Computed values

At the LDA level, a V$_{P}^{0}$ center (site 4 of 5) in Al1 Ga4 P5 (Cm) (30-atom cell, μ$_{i}$ = μ$_{i}$(pure element)) (remark: doubtful: it includes the strain energy of another functional's geometry) shows a formation enthalpy of 4.0 eV.
At the LDA level, a neutral F interstitial in SiGe (Pmma) (under +3% of biaxial strain in the (010) plane ({110} on the underlying cubic axes), 32-atom cell, Si-rich) (remark: doubtful: it includes the strain energy of another functional's geometry) shows a formation enthalpy of -2.4 eV.
According to GGA-PBE, a Mo$_{Zr}^{0}$ center in Mo1 N2 Zr1 (P$\bar{6}$m2) (36-atom cell, μ$_{i}$ = μ$_{i}$(pure element)) (remark: doubtful: it includes the strain energy of another functional's geometry) has a formation enthalpy of 1.7 eV.
At the GGA-PBE level, a V$_{Ti}^{0}$ center (site 3 of 3) in C1 P4 Ti5 (C2/m) (30-atom cell, μ$_{i}$ = μ$_{i}$(pure element)) (remark: doubtful: it includes the strain energy of another functional's geometry) shows a formation enthalpy of 4.0 eV.
At the PET-OMat-S (machine-learned potential) level, a neutral Ge vacancy in B20 CoGe (P213) (32-atom cell, Co-rich) shows a formation enthalpy of 1.0 eV.
At the SevenNet-l3i5 (machine-learned potential) level, a neutral Si-on-C antisite in SiC (I4/mmm) (under +2% of biaxial strain in the (001) plane, 32-atom cell, Si-rich) shows a formation enthalpy of 3.7 eV.
At the SevenNet-l3i5 (machine-learned potential) level, a V$_{Zn}^{0}$ center (site 3 of 3) in 6H-ZnS (P6$_{3}$mc) (zinc-rich, 36 atoms/cell) shows a formation enthalpy of 3.9 eV.
At the PET-MAD-S 1.6 (machine-learned potential) level, a V$_{C}^{0}$ center (next to 4 Ta) in C2 Si1 Ta1 (P3m1) (32-atom cell, μ$_{i}$ = μ$_{i}$(pure element)) shows a formation enthalpy of 1.4 eV.
At the MACE-MPA-0+D3(BJ) (machine-learned potential) level, a V$_{Ga}^{0}$ center (site 2 of 2) in Al1 Ga2 In1 O6 (R3) (40-atom cell, μ$_{i}$ = μ$_{i}$(pure element)) shows a formation enthalpy of 8.6 eV.
According to r²SCAN, a V$_{Hf}^{0}$ center (site 2 of 3) in Al2 C2 Hf3 W1 (P3m1) (32-atom cell, μ$_{i}$ = μ$_{i}$(pure element)) has a formation enthalpy of 5.8 eV.
According to GGA-PBE, an Y$_{Sc}^{0}$ center in In1 N5 Sc2 Y2 (C2/m) (30-atom cell, μ$_{i}$ = μ$_{i}$(pure element)) has a formation enthalpy of 0.4 eV.
At the r²SCAN level, a Pd$_{Ru}^{0}$ center in Pd1 Ru1 Si4 (R$\bar{3}$m) (24-atom cell, μ$_{i}$ = μ$_{i}$(pure element)) (remark: doubtful: it includes the strain energy of another functional's geometry) shows a formation enthalpy of 0.0 eV.